First-principles data

[r2SCAN+rVV10] GaAlSb2 in P-4m2, Cd on Ga's site, an ordered alloy: Q_Bader(Cd), q = -1 = 0.29 e